Calculated properties

| Formula | Theory | Remark | Result |
|---|---|---|---|
| nickel(100)/1L MoSSe (S side down) junction | r2SCAN+rVV10 with HSE06 band edges | this method failed a lab check: a barrier's change between two contacts, against spectra | barrier height Φ_Bn 0.676 eV; barrier height Φ_Bp 1.27 eV |
| rhodium(111) on top of rhombohedral trifluoride-structured aluminum fluoride (01−12) | r2SCAN+rVV10 with HSE06 band edges | - | barrier height Φ_Bn 2.25 eV |
| InAlP2(001)/dinickel silicide interface | r2SCAN with HSE06 band edges | this method failed a lab check: a barrier's change between two contacts on one III–V crystal; this method failed a lab check: a barrier's change between two nitrides or other such compounds on Si or Ge | barrier height Φ_Bn 1.19 eV; barrier height Φ_Bp 1.04 eV |
| titanium disilicide (001) (Fddd) on a tin selenide (100) (Pnma) substrate | r2SCAN+rVV10 with HSE06 band edges | this method failed a lab check: a barrier's change between two metals on one substrate | barrier height Φ_Bn 0.0717 eV; barrier height Φ_Bp 0.911 eV |
| NbAu2(10-10) (P6/mmm) on a manganese dioxide (100) (P42/mnm) substrate | r2SCAN+rVV10 with HSE06 band edges | this method failed a lab check: a barrier's change between two metals on one substrate | barrier height Φ_Bn 0.175 eV; barrier height Φ_Bp 1.60 eV |
| PdCoO2(01-12) (R-3m) on a barium titanate (110) (P4mm) substrate | r2SCAN+rVV10 with HSE06 band edges | this method failed a lab check: a barrier's change between two metals on one substrate | barrier height Φ_Bn 0.201 eV; barrier height Φ_Bp 3.08 eV |
| Pm-3m YbPd(110) on R-3c AlF3(10-14) | r2SCAN+rVV10 with HSE06 band edges | this method failed a lab check: a barrier's change between two metals on one substrate | barrier height Φ_Bn 3.47 eV; barrier height Φ_Bp 7.28 eV |
| magnesium(0001) (P63/mmc) on a thulium oxyiodide (001) (P4/nmm) substrate | r2SCAN+rVV10 with HSE06 band edges | this method failed a lab check: a barrier's change between two metals on one substrate; 4f levels left out | barrier height Φ_Bn 1.06 eV; barrier height Φ_Bp 2.96 eV |
| indium(101) on top of Al-terminated γ-LiAlO2-structured lithium aluminate (101) | r2SCAN+rVV10 with HSE06 band edges | - | barrier height Φ_Bn 2.89 eV |
| titanium trialuminide (101) (I4/mmm) on a cadmium telluride (110) (F-43m) substrate | r2SCAN+rVV10 with HSE06 band edges | this method failed a lab check: a barrier's change between two metals on one substrate | barrier height Φ_Bn 0.0370 eV; barrier height Φ_Bp 1.25 eV |
| FeNi3(110) (Pm-3m) on an aluminum arsenide (110) (F-43m) substrate | r2SCAN+rVV10 with HSE06 band edges | this method failed a lab check: a barrier's change between two metals on one substrate | barrier height Φ_Bn 0.958 eV; barrier height Φ_Bp 1.02 eV |
| Pnma Ni2Ge(001) on Ama2 Sr2GeSe4(010) | r2SCAN+rVV10 with HSE06 band edges | this method failed a lab check: a barrier's change between two metals on one substrate | barrier height Φ_Bn 0.860 eV; barrier height Φ_Bp 1.77 eV |
| Fm-3m Rh(111) on Fm-3m Rb2PtCl6(111) | r2SCAN+rVV10 with HSE06 band edges | this method failed a lab check: a barrier's change between two metals on one substrate | barrier height Φ_Bn 0.458 eV; barrier height Φ_Bp 2.56 eV |
| LiGa(100) (Fd-3m) on a BiCuS2(001) (Pnma) substrate | r2SCAN+rVV10 with HSE06 band edges | this method failed a lab check: a barrier's change between two metals on one substrate | barrier height Φ_Bn 0.105 eV; barrier height Φ_Bp 1.10 eV |
| copper(100) (Fm-3m) on a potassium sulfide (110) (Fm-3m) substrate, coincidence cell 3 | r2SCAN+rVV10 with HSE06 band edges | this method failed a lab check: a barrier's change between two metals on one substrate | barrier height Φ_Bn 0.665 eV; barrier height Φ_Bp 2.69 eV |
| rhodium(001) on top of zirconia(001) (baddeleyite type) | r2SCAN+rVV10 with HSE06 band edges | - | barrier height Φ_Bn 1.76 eV |